Simulation summary

DFT-HSE06 run on In3VO4 [Imm2, no. 44] finished: volume = 19 Å³ per atom
DFT-r2SCAN run on ordered Sn0.5Si3.5Ge3C [Imm2, no. 44], neutral O at an interstitial site, cell size N_atoms = 32 finished: density of states within about 0.4 eV of the Fermi level = 0.147 states/eV per atom
BEEF-vdW run on CrCo2Ge [Fm-3m] finished: density of states within about 0.2 eV of the Fermi level = 0.569 states/eV per atom, mean Fermi velocity = 2.089 10⁵ m/s, spin polarisation near the Fermi level = 99.34 %, largest spin moment on one atom = 2.119 μB
DFT-r2SCAN run on InGa3As3Sb [Pm], neutral As vacancy (next to 3 Ga and 1 In), 32-atom cell, from the pure elements finished: defect formation energy = 3.0 eV
HSE12s run on Pd2NiGe4 [R-3m, no. 166], (11-20) face, d_slab = 7.7 Å finished: work function = 4.7 eV
DFT-HSE06 run on MgCu2GeSe4 [I-42m, no. 121] finished: lattice constant a = 5.741 Å, lattice constant c = 11.12 Å, density = 4.894 g/cm³, mean distance to the nearest neighbour = 2.424 Å, shortest distance between two atoms = 2.385 Å
DFT-r2SCAN run on ordered Ge0.0625Si0.9375 [Amm2, no. 38], neutral He at an interstitial site, Si-rich case, periodic cell with 32 atoms finished: defect formation energy = 1.1 eV
DFT-r2SCAN run on Mg2Ti4CN [P-3m1], (11-20) surface, 6.1 Å film finished: work function = 3.3 eV
DFT (LDA) run on SrS2 [C2/c, no. 15] (remark: doubtful: it includes the strain energy of another functional's geometry) finished: energy of formation = -1.6 eV per atom
PET-MAD-S 1.6 (machine-learned potential) run on Nb9Te4Se2 [C2/m] (remark: doubtful: it includes the strain energy of another functional's geometry) finished: energy of formation = -0.5 eV per atom
SevenNet-0+D3(BJ) (machine-learned potential) run on Y2ScAg3S6 [P31m] finished: energy of formation = -1.4 eV per atom
DFT-PBEsol run on Zr4CuAs [P4/mcc, no. 124] finished: energy of formation = -0.5 eV per atom
mBJ run on RbK2Ag3C6 [C2/m] (remark: doubtful) finished: mean electron mass = 0.67 electron masses
DFT-PBEsol run on Pd6CuAl2 [Fmmm, no. 69] finished: density of states within about 0.2 eV of the Fermi level = 0.343 states/eV per atom
HISS run on KZnP [P6_3/mmc, no. 194], (11-20) face, d_slab = 4.0 Å finished: calculated smallest direct gap = 2.133 eV
DFT-HSE06 run on ScO [R-3m, no. 166], (11-20) face, d_slab = 4.9 Å finished: work function = 2.7 eV
vdW-DF2 run on ordered MoAs0.75P0.25 [Pm, no. 6], Sb-for-As substitution (site 1 of 3), 1/12 substitution (remark: doubtful: it includes the strain energy of another functional's geometry) finished: substitution energy = 1.1 eV
EV93 run on ordered InP0.6As0.4 [C2, no. 5], (100) face, d_slab = 9.4 Å finished: electron affinity = 3.1 eV
SevenNet-l3i5+D3(BJ) (machine-learned potential) run on durangite (NaAlAsO4F) finished: energy of formation = -2.3 eV per atom
DFT (LDA) run on four-layer hexagonal BaRuO3, Fe-for-Ru substitution, 1/8 substitution finished: density of states within about 0.4 eV of the Fermi level = 0.595 states/eV per atom, spin polarisation near the Fermi level = 3.17 %, net spin moment of the cell = 3.474 μB, largest spin moment on one atom = 3.438 μB
PBEsol+DMFT run on ordered Co2Si0.5Ge0.5 [Pmn2_1, no. 31] finished: largest lasting moment of a d shell in the paramagnet = 0.306 μB, largest instantaneous moment of a d shell = 1.418 μB, mass enhancement of the quasiparticles = 1.579
rSCAN run on Sc3In2AlN6 [P-3m1, no. 164], C-for-N substitution (site 3 of 3), 1/18 substitution (remark: doubtful: it includes the strain energy of another functional's geometry) finished: substitution energy = 3.9 eV
WC run on Ag2MnCr2S6 [C2/m, no. 12], (110) face, d_slab = 10.1 Å finished: electron affinity = 4.8 eV
DFT-r2SCAN run on ZrFe6P4 [P-6m2, no. 187], neutral P-site vacancy (6-fold site), cell size N_atoms = 33 (remark: doubtful) finished: density of states within about 0.4 eV of the Fermi level = 0.579 states/eV per atom, spin polarisation near the Fermi level = -28.89 %, net spin moment of the cell = 14.62 μB, largest spin moment on one atom = 2.374 μB